First-principles data

PBEsol run on rhombohedral ordered Cs2S0.5Se0.5 (R-3m, no. 166), P_S center, 1 of 4 replaced finished: net spin moment of the cell = 1 μB, largest spin moment on one atom = 0.266 μB
r2SCAN-L run on B1 BaO, Zr_Ba center, 1 of 16 replaced (remark: doubtful) finished: net spin moment of the cell = 0.430 μB, largest spin moment on one atom = 0.009 μB
r2SCAN+SOC run on rhombohedral RbLaTl2Br6 (R3, no. 146), Se_Br center (2-fold site), Se doping level: 8.33% finished: net spin moment of the cell = 0.988 μB, largest spin moment on one atom = 0.342 μB, largest orbital moment on one atom, in size = 0.020 μB
AM05 run on orthorhombic NaLiTe (Pnma, no. 62), Br_Te center, 1 of 8 replaced (remark: doubtful) finished: net spin moment of the cell = 0.139 μB, largest spin moment on one atom = 0.003 μB